Calculated properties

* MoSe2, sheet, two layers, turned 180°, Se over a hollow: r²SCAN+rVV10 E_vac − E_CBM 4.00 eV
* GaS, sheet: PBE+D3(BJ) E_vac − E_CBM 3.77 eV
* WS2, sheet, two layers, parallel, S over S: LDA E_vac − E_CBM 4.15 eV